DFT results

Crystal  Symmetry  Method  Remark  Result
monoclinic V2NbBa3O9  Cm  r²SCAN+U  -  single-crystal elastic constant C46 -9.7 GPa
monoclinic Pd6Ca2P  C2/m  r2SCAN  -  single-crystal elastic constant C44 22.7 GPa; single-crystal elastic constant C55 37.6 GPa; single-crystal elastic constant C66 33.1 GPa; single-crystal elastic constant C15 3.4 GPa; single-crystal elastic constant C25 1.5 GPa; single-crystal elastic constant C35 1.9 GPa
orthorhombic Zn8Pt2Pd  Immm  r2SCAN  -  single-crystal elastic constant C44 60.4 GPa; single-crystal elastic constant C55 70.9 GPa; single-crystal elastic constant C66 24.2 GPa
monoclinic C11H10CrO3  P2_1/m  r²SCAN+rVV10  -  single-crystal elastic constant C46 0.4 GPa
orthorhombic Mg2SrBa2  Cmmm  r2SCAN  elastically unstable  single-crystal elastic constant C11 23.3 GPa; single-crystal elastic constant C12 10.7 GPa; single-crystal elastic constant C13 6.8 GPa; single-crystal elastic constant C22 22.3 GPa; single-crystal elastic constant C23 4.4 GPa; single-crystal elastic constant C33 22.7 GPa
tetragonal Zn3Zr5  P4/mmm  r2SCAN  -  single-crystal elastic constant C11 150 GPa; single-crystal elastic constant C12 76.8 GPa; single-crystal elastic constant C13 93.8 GPa; single-crystal elastic constant C33 123 GPa; single-crystal elastic constant C44 78.1 GPa; single-crystal elastic constant C66 43.1 GPa
LaRh6Ge4  P-6m2  r2SCAN  -  single-crystal elastic constant C11 296 GPa; single-crystal elastic constant C12 128 GPa; single-crystal elastic constant C13 147 GPa; single-crystal elastic constant C33 272 GPa; single-crystal elastic constant C44 92.0 GPa
triclinic MnVP2O8F2  P-1  r²SCAN+U  -  single-crystal elastic constant C45 19.6 GPa; single-crystal elastic constant C46 -9.7 GPa; single-crystal elastic constant C56 -1.4 GPa
C15 Al2Eu  -  r2SCAN  -  single-crystal elastic constant C11 127 GPa; single-crystal elastic constant C12 27.5 GPa; single-crystal elastic constant C44 47.2 GPa
Sc2VPd9  P4/mmm  r2SCAN  -  single-crystal elastic constant C11 231 GPa; single-crystal elastic constant C12 136 GPa; single-crystal elastic constant C13 134 GPa; single-crystal elastic constant C33 233 GPa; single-crystal elastic constant C44 97.3 GPa; single-crystal elastic constant C66 99.5 GPa
orthorhombic Zr2As2TeSe  Imm2  r2SCAN  -  single-crystal elastic constant C11 157 GPa; single-crystal elastic constant C12 29.8 GPa; single-crystal elastic constant C13 61.0 GPa; single-crystal elastic constant C22 231 GPa; single-crystal elastic constant C23 52.9 GPa; single-crystal elastic constant C33 166 GPa
triclinic C11H10Cl2CuIN2S2  P-1  r²SCAN+rVV10  -  single-crystal elastic constant C24 -3.1 GPa; single-crystal elastic constant C25 -1.9 GPa; single-crystal elastic constant C26 4.1 GPa; single-crystal elastic constant C34 0.2 GPa; single-crystal elastic constant C35 4.0 GPa; single-crystal elastic constant C36 2.0 GPa
monoclinic Pt3Ca2O8  C2/m  r2SCAN  -  single-crystal elastic constant C11 174 GPa; single-crystal elastic constant C12 85.6 GPa; single-crystal elastic constant C13 97.3 GPa; single-crystal elastic constant C22 242 GPa; single-crystal elastic constant C23 108 GPa; single-crystal elastic constant C33 207 GPa
triclinic Ti3Y4O12  P-1  r2SCAN  -  single-crystal elastic constant C24 3.9 GPa; single-crystal elastic constant C25 8.4 GPa; single-crystal elastic constant C26 -7.1 GPa; single-crystal elastic constant C34 -5.8 GPa; single-crystal elastic constant C35 5.0 GPa; single-crystal elastic constant C36 -1.1 GPa
hexagonal FeNaCs2F6  -  r²SCAN+U  -  single-crystal elastic constant C11 65.2 GPa; single-crystal elastic constant C12 25.6 GPa; single-crystal elastic constant C13 24.3 GPa; single-crystal elastic constant C33 69.8 GPa; single-crystal elastic constant C44 18.3 GPa; single-crystal elastic constant C14 -2.4 GPa
monoclinic ZnCu3Ba2F14  C2/c  r2SCAN  -  single-crystal elastic constant C11 95.0 GPa; single-crystal elastic constant C12 60.1 GPa; single-crystal elastic constant C13 39.4 GPa; single-crystal elastic constant C22 127 GPa; single-crystal elastic constant C23 59.3 GPa; single-crystal elastic constant C33 132 GPa